First-principles data

With r²SCAN, we obtain for B2Ti in P6/mmm, no. 191 (AlB2 structure, sheared on the (10-10) plane in the [-12-10] direction, all other stresses zero) a length of the most stretched B–B bond at 31.5% shear strain of 2.221 Å.